hydroxylated α-Al$_2$O$_3$(0001) (15.3 bridging OH/nm²), O atom (in C6H14O3V; bonded to V; accepting an H bond from O) of the adsorbed product of the step O-H* + VO(OiPr)3 → O-VO(OiPr)2* + iPrOH, adsorbate coverage of 0.73 per nm² by r2SCAN+rVV10 (remark: the product may have lower forms) → O–V bond length 1.60 angstrom, r(H···A) as hydrogen-bond acceptor from O–H 1.94 angstrom, height above the topmost non-hydrogen atom of the adsorbate-free surface 2.5 angstrom
α-cristobalite SiO2(101) with 4.9 single silanols per nm², O atom (in C3H8O2V; bonded to V) of the adsorbed product of the step O-VO(OiPr)2* → O-VHO(OiPr)* + Me2C=O (earlier: VO(OiPr)3 binds at O-H and loses OiPr as iPrOH), coverage 0.61 per nm² by r2SCAN+rVV10 (remark: the product may have lower forms) → O–V bond length 1.57 angstrom, height above the topmost non-hydrogen atom of the adsorbate-free surface 2.0 angstrom